Q: What does HSE06 give for the complex formed by a Mn-for-Ga substitution and the Li interstitial in gallium nitride (charge 0, spin 5/2, about Cs symmetry, nucleus: Mn with 4 N at 1.99 to 2.15 Å and 1 Li at 2.31 Å, part of the defect and with the most spin) (remark: not checked against measurements)?
A: The nuclear quadrupole coupling constant of ⁵⁵Mn is -43.5 MHz and the η is 0.49.

Task: estimate the DD-PBE0 on HSE06 geometries result for a Mn-for-Al substitution in sapphire (aluminum oxide) (charge -1, spin 5/2, about C3 symmetry, nucleus: Mn with 6 O at 1.99 to 2.21 Å, part of the defect and with the most spin) (remark: not checked against measurements).
Answer: nuclear quadrupole coupling constant of ⁵⁵Mn 33.5 MHz

Task: estimate the DD-PBE0 on HSE06 geometries result for a Mn-for-B substitution in cubic boron nitride (#216) (charge -1, spin 5/2, about Td symmetry, nucleus: Mn with 4 N at 1.86 Å, part of the defect and with the most spin) (remark: not checked against measurements).
Answer: nuclear quadrupole coupling constant of ⁵⁵Mn 0.00 MHz